{"formula": "tetragonal germanium oxide", "case": "Rh_Ge, charge +1, spin 1, about D2h symmetry, nucleus: Ge with 6 O at 1.85 to 1.90 Å, 3.47 Å from the atom with the most spin, mean of 4 alike", "xc": "PBEsol on HSE06 geometries", "germanium-73 quadrupole coupling constant (QCC) [MHz]": 14.4, "local spin population from Voronoi analysis [electrons]": 0.001}